Calculated properties

With r2SCAN+rVV10, we obtain for PdCl3 (space group Immm) a density of states at the Fermi level of 0.379 per eV per atom. With GGA-PBEsol, we obtain for Li2PtSb (space group F-43m) a net magnetization of 0.0 Bohr magnetons per atom. Calculations on ScTaC2 (space group R-3m) with r²SCAN yield a solar absorptance αs (flat surface) of 51 %, a Q_LSP (−ε′/ε″) at 633 nm of 0.00, a R(633 nm) of 45 %, a visible light transmittance of a film 10 nm thick of 31 %, a difference in %R between polarizations (λ = 633 nm) of 4 points and an intermediate-to-maximum principal plasma frequency ratio of 1. Calculations on CaSn2P2 (space group R-3m) with r2SCAN+rVV10 yield a cell volume per atom of 24 Å³/atom. With r²SCAN, we obtain for LiCa2SiN3 (space group C2/c) (remark: without LO-TO splitting) a highest Γ-point phonon frequency of 900 cm⁻¹. Calculations on Zr2NiPt5 (space group P4/mmm) with r²SCAN yield a density of 16.02 g/cc, an energy relative to the most stable decomposition products of 10 meV/atom, an atomization energy per atom of 6.56 eV atom⁻¹ and a density of states at the Fermi level of 0.11 per eV per atom. With an optimally tuned hybrid (PBE-based, with a spin-orbit correction), we obtain for α-Hg2MoO4 a theoretical smallest vertical gap minus fundamental gap at the optimally tuned hybrid level of 0.08 eV. Calculations on ThH2Br2 (space group P-4m2) with optB86b-vdW yield a net magnetization of 0.0 Bohr magnetons per atom. With r²SCAN, we obtain for AgBi(CO3)2 (space group R-3) a formation energy from the elements of -1.2 eV atom⁻¹. Calculations on LiBO2 (space group Cmc21) (gap: G0W0) with the Bethe-Salpeter equation (on r2SCAN's bands, from G0W0's gap) yield a theoretical lowest dipole-allowed excitonic transition energy (using the G_0W_0 gap) of 9.65 eV. Calculations on Sc2B (space group Pnma) with r²SCAN yield a formation energy from the elements of -0.2 eV atom⁻¹. With r2SCAN+rVV10 with independent particles and HSE06's gap, at long wavelengths, we obtain for LuWSe2Br3 (space group P3) a long-wavelength birefringence in the independent-particle approximation of 0.373 and a n(0) (IPA) of 2.51. With HSE06 with spin-orbit coupling, we obtain for BaPbSn (space group P-3m1) a ΔkW of the Weyl points nearest EF (HSE06) of 0.00 Å⁻¹ and a common logarithm of the number of conduction electrons per cubic centimetre at 300 K at the HSE06 level of 17.7. With r2SCAN+D4, we obtain for chalcopyrite ZnSiAs2 a conduction-band density of states effective mass of 0.62 m_e, a minimum CB to CB+1 separation ΔE_min around the CBM of 0.17 eV, a lightest principal electron mass of 0.30 m_e, a heaviest principal electron mass of 0.53 m_e, an energy separation to the next conduction band at the CBM of 0.34 eV and a m*_DOS,h of 0.40 m_e. With DD-r2SCANH with spin-orbit coupling, we obtain for BaNbSbO6 (space group Pc) a minimum direct energy gap less the fundamental gap with the dielectric-dependent hybrid DD-r²SCANH of 0.81 eV. With r2SCAN+D3, we obtain for SbOBr (space group Pnma) a formation energy from the elements of -1.1 eV atom⁻¹.